## GdCoPbSi2 (Aem2, no. 39), at a pressure of 10 GPa
PBEsol+U results
magnetization M: 1.4 Bohr magnetons per atom

## α-Fe2O3 (R-3c, no. 167), +3.38% shear deformation between [11-20] and [0001]
DFT (r2SCAN) results
magnetization M: 2.0 Bohr magnetons per atom
lab value: unstrained Fe2O3 (α (hematite), R-3c): saturation moment per atom = 0.002 μB (in a saturating field, along perpendicular to [111], weak ferromagnetic moment of canted antiferromagnet)

## α-Sr2CrO4 (I4/mmm, no. 139), up-up-down spin configuration
r²SCAN-L results
magnetization M: 0.1 Bohr magnetons per atom

## Co4In3Ni3 (P3m1)
DFT (PBEsol) results
magnetization M: 0.8 Bohr magnetons per atom